Simulation summary

We ran DFT (r2SCAN) on WC-type tungsten mononitride and found that its near-Fermi-level density of states (DOS, window half-width ≈ 0.2 eV) is 0.497 states/eV per atom and its average v_F is 7.240 10⁵ m/s.

When ω-titanium is calculated with DFT (LDA), the near-Fermi-level density of states (DOS, window half-width ≈ 0.2 eV) is 0.975 states/eV per atom.

We ran DFT (LDA) on trigonal ordered InP₀.₅Sb₀.₅ [P3m1, no. 156] (remark: doubtful: the k-mesh, or the interpolation on it, may be too coarse) and found that its near-Fermi-level density of states (DOS, window half-width ≈ 0.2 eV) is 0.065 states/eV per atom.

We ran AM05 on Zr2VWMn4 [R-3m] and found that its near-Fermi-level density of states (DOS, window half-width ≈ 0.2 eV) is 0.634 states/eV per atom.